Calculated properties

A C atom (in C2H2; bonded to H and C, and to Si of the surface) of reacted C2H2 (inserted into a surface Ge-Si bond) on Si0.5Ge0.5(100)-(2×1), with one H on each dimer atom (coverage 0.82 per nm²) was studied in r²SCAN ΔSCF on r²SCAN+rVV10 geometries (remark: not checked against measurements; one random arrangement of the alloy; other products may be lower), where its initial-state part of the C 1s BE shift, referenced to C bonded to H and C in gaseous C2H2 equals 0.34 eV.
Within r²SCAN+rVV10, the band of the O-C stretch of CH3 bonded to O (the 2nd highest in wavenumber of 3 such; one mode per cell) at the reacting site before the step O-Hf(OMe)3* → O-HfH(OMe)2* + H2C=O (earlier: Hf(OMe)4 monomer binds at O-H and loses OMe as MeOH) on (101) surface of α-cristobalite SiO2 with 4.9 Q³ silanols/nm² (1.6 nm² cell) (remark: not checked against measurements) is found to have an integrated IR absorption intensity per cell, polarised along the surface normal of 50 km/mol.
Within hybrid DFT (HSE06), an O vacancy with added 2 H near the interface of Hf0.5Zr0.5O2/SiO2 on Si(001) (0.1 Å into the amorphous SiO2 from interface 2, the first interface of SiO2 with Hf0.5Zr0.5O2) (remark: one site in one model; shallow levels aren't counted) is found to have an equilibrium charge state at EF = E_VBM of Si of 2 e and a stable charge state at the Si CBM of 0.00 e.
The band of the rock of CH3 bonded to C (mixed with the N-C stretch of CH2 bonded to C and N; C-C stretch of CH3 bonded to C; the 2nd highest in wavenumber of 3 such; one mode per cell) at the reacting site after the step Hf(NEtMe)4 → Hf(NEtMe)3* + NEtMe* on bare Ge(100), with buckled dimers (p(2×2)) (1.3 nm² cell) was studied in DFT (PBEsol) (remark: another conformer than in r2SCAN+rVV10; the product may have lower forms), where its harmonic wavenumber equals 866 1/cm.
The reaction Hf* + 4 F* + 3 HNMe2(g) → Hf vacancy + HfF(NMe2)3(g) + 3 HF(g) at a top Hf atom (originally bonded to 6 F; already out on the surface, 6.3 Å from its lattice site) on F-terminated m-HfO2(-111) (18.3 F nm⁻²) (in a rebuilt form of the surface, 1.31 nm² cell) was studied in HSE06-D3(BJ)//r²SCAN+rVV10 (remark: r2SCAN+rVV10 missed its lab check on which materials etch; the last uptake includes an O atom's return to its site; the surface has many rebuilt forms, and lower ones may exist; the surface is metastable, as it has a lower form), where its energy of the overall reaction per atom removed equals 5.73 eV.
Within optB88-vdW on rev-vdW-DF2 geometries, an ordered monolayer of the sulfonic acid C4H10O3S (R-SO3H → RSO3* + H*, R = butyl, H* on a surface anion) on bare MgO(100) (3.25 molecules per nm², 2 per cell) (remark: not checked against measurements) is found to have an energy change per molecule on reaction of the gas with the uncoated surface (negative if energy is released) of -2.55 eV.
Within DFT (r2SCAN), an O atom (bonded to 1 In, 1 Ga and 1 Zn; 3.58 Å from the defect) at interstitial H (charge -1; as a hydroxyl; nearest metals Ga at 2.5 Å, Zn at 2.5 Å, Ga at 2.5 Å, Ga at 2.5 Å and Ga at 2.7 Å) in amorphous In-Ga-Zn oxide (In:Ga:Zn = 1:4:1) (remark: such values missed their lab check; a learned potential made the glass; metals trap two of the electrons, and in HSE06 such forms are almost never as stable as charge +1; includes a lasting rearrangement of the glass) is found to have an oxygen-17 quadrupolar coupling C_Q of 5.55 MHz and an electric field gradient asymmetry parameter of 0.17.
Within RPBE on r²SCAN geometries, vacancy-assisted potassium migration in MoSi2 (space group I4/mmm) (on Si's site, paired with a vacancy of Si) (remark: not checked against measurements; may not be converged with the cell's size) is found to have a solute–vacancy binding enthalpy at 0 K (positive when the pair is bound) of 1.13 eV.
Within DFT (LDA), a CuInP2S6-type monolayer of AgGaP2S6 (in a form with no polar shift, on the polar form's lattice) (remark: not checked against measurements; it has no polar well) is found to have an energy difference ΔE vs. the polar structure of 0.0 meV per 10-atom cell.
One Kr atom in amorphous-phase Zr2Al2O7 (at one cell's bottleneck, centred 0.89 Å from the nearest atom of the undisturbed glass, closest contact Kr to O 2.59 Å) was studied in r²SCAN+rVV10 (remark: not checked against measurements; a learned potential made the glass; bonds of the glass change; the gas only turns or shifts at the saddle; a lower path may be missing), where its permeation activation energy EP (maximum along the most favorable pathway through the glass, measured from the free gas) equals 6.28 eV, its diffusion barrier (highest point on the lowest-barrier path through the glass, relative to the lowest-energy site) equals 2.52 eV and its permeation-barrier zero-point correction ΔE_ZPE equals 0.02 eV.
Within optB88-vdW//rev-vdW-DF2, CH2 adsorbed on Si-terminated PtSi(011) (axes b < a < c) precovered with 3.8 CH3 per nm² (1.58 nm² cell) (remark: the same calculation in rev-vdW-DF2 missed its lab check on clean surfaces) is found to have an E_f (vs. CH4(g), H2(g)) of 0.91 eV.
Within DFT (PBEsol), polar orthorhombic ZrO2 (space group 29) with cation-site La at 6.25% and compensating O vacancies on 1.56% of the O sublattice ((001) film at +1% biaxial strain, one quasi-random Zr30La2O63 cell, uniform polarization reversal through the tetragonal structure) (remark: the same calculation in r2SCAN+rVV10 missed its lab check; the tetragonal structure is distorted; real films switch at far lower fields) is found to have an intrinsic coercive field from the maximum slope of the switching path, forward of 13.5 MV/cm and an intrinsic switching field from the maximum slope of the energy path, backward of 8.4 MV/cm.
gaseous SiOCl(OH) (name: chloro(hydroxo)oxosilicon) was studied in binary-encounter-Bethe (BEB) theory on G0W0 levels//ωB97X-D3(BJ) (remark: not checked against measurements), where its electron energy at the ionization cross section maximum equals 82 eV.
(CH3)3CNH2* → CH3C(CH2)(CH3)NH2* + H* on Ru(0001) precovered with 4.9 C2H5/nm² (1.02 nm² cell) was studied in RPBE//rev-vdW-DF2 (remark: the layer has a lower arrangement that the search missed; the layer rearranges into a higher form than its reference, and a lower one may exist; the search may have missed a lower arrangement of the layer; any barrier to entering the layer is left out), where its ETS relative to the gas-phase reactant equals 2.27 eV.
Within r²SCAN molecular dynamics, the recoil ejection of F from the surface of rearranged form of fluorinated wurtzite ZnO(10-10), with F (kick 25° from the outward normal at a random open azimuth to the F atom, which has 2 F-Zn bonds to the surface and is outermost, 1.34 nm² cell at 0 K, one trajectory after a recoil of 6.659 eV) is found to have a F_restoring on F at t = 7.88 fs of 2.87 eV/Å, a F_restoring on F at t = 15.56 fs of 2.76 eV/Å, a F_restoring on F at t = 26.23 fs of 1.84 eV/Å, a F_restoring on F at t = 39.03 fs of 0.89 eV/Å, a F_restoring on F at t = 53.66 fs of 0.45 eV/Å and a F_restoring on F at t = 71.94 fs of 0.24 eV/Å.
an antiparallel bilayer of GaSe-type AlS in AbbA AccA stacking (sites lettered from the bottom, anions in capitals) was studied in rev-vdW-DF2 (remark: not checked against measurements), where its energy relative to AbbA BaaB stacking equals 59.06 meV per unit cell and its interlayer distance between facing atomic planes equals 3.720 angstrom.